First-principles data

According to r2SCAN, a (116)-oriented MgTa3Os4 surface in No. 139 has a surface energy of 2.9 J/m².
According to r2SCAN+rVV10, a (10-14)-oriented ScInTe2 surface in No. 166 has a surface energy of 0.4 J/m².
According to r2SCAN, the (010) surface of In8TiSi7O28 in Cm has a surface energy of 1.4 J/m².
According to r2SCAN, the (10-10) surface of ScAl2CON in P63mc has a surface energy of 1.9 J/m².
According to r2SCAN, a (013)-oriented Al3GeCN3 surface in No. 6 (remark: may be polar) has a surface energy of 2.4 J/m².
According to r2SCAN, the (22-1) surface of LiTa3O8 in C2/c has a surface energy of 1.0 J/m².
At the r2SCAN level, a (100)-oriented Y2Mo3Si4 surface in No. 14 shows a surface energy of 1.6 J/m².
At the r2SCAN level, a (110)-oriented ZnIn2GeN4 surface in No. 121 shows a surface energy of 1.7 J/m².
At the r2SCAN+rVV10 level, a (001)-oriented MnPS3 surface in No. 12 shows a surface energy of 0.1 J/m².
According to r2SCAN+rVV10, a (100)-oriented Zr4Cd2N surface in No. 227 has a surface energy of 1.8 J/m².
At the r2SCAN level, the (001) surface of CaTa2O6 in Pnma shows a surface energy of 1.1 J/m².
At the PBEsol level, a (21-30)-oriented WC-type VN surface in No. 187 shows a surface energy of 3.7 J/m².
According to r2SCAN+rVV10, a (102)-oriented Sc2TaN3 surface in No. 62 has a surface energy of 2.1 J/m².
At the r2SCAN level, the (010) surface of Ir3Al in Imm2 shows a surface energy of 2.1 J/m².
According to r2SCAN, a (10-11)-oriented Dy2Rh3Si surface in No. 166 has a surface energy of 1.7 J/m².
At the r2SCAN+rVV10 level, a (10-17)-oriented InSiTe3 surface in No. 148 shows a surface energy of 0.3 J/m².
At the r2SCAN level, a (110)-oriented cubic double perovskite Pb2ScTaO6 surface shows a surface energy of 1.1 J/m².
At the r2SCAN level, the (210) surface of Tm3CdN in Pm-3m shows a surface energy of 1.6 J/m².
According to r2SCAN, the (012) surface of Ca3Tl2Ge3 in Pnma has a surface energy of 0.7 J/m².
At the r2SCAN level, a (211)-oriented NbMn surface in No. 221 (spin polarization neglected) shows a surface energy of 3.2 J/m².
According to r2SCAN+rVV10, a (111)-oriented Ga5As3Te3 surface in No. 8 has a surface energy of 0.7 J/m².
At the r2SCAN level, the (10-12) surface of Ho5Si3C in P63/mcm shows a surface energy of 1.2 J/m².
According to r2SCAN, a (110)-oriented antiperovskite La3SnN surface has a surface energy of 0.9 J/m².
According to r2SCAN+rVV10, the (001) surface of NbMo2O8 in C2/m has a surface energy of 0.3 J/m².